{"compound": "CrMnV₂", "space_group": "P4/mmm", "method": "GGA-PBEsol", "density of electronic states g(E) within roughly 0.4 eV on either side of the Fermi level [states/eV per atom]": 0.637}
{"compound": "Au₂Ba₃Ge₄", "space_group": "C2/m", "method": "r²SCAN+SOC", "density of electronic states g(E) within roughly 0.4 eV on either side of the Fermi level [states/eV per atom]": 0.463}
{"compound": "Ca₂IrLa", "space_group": "Pnma", "system": "(100) surface, film 3.8 angstroms in thickness", "method": "vdW-DF-cx", "surface energy per unit area [J m-2]": 1.0}
{"compound": "Ir5Rh4", "space_group": "I4/mmm", "method": "HISS", "calculated energy band gap [eV]": 0.0}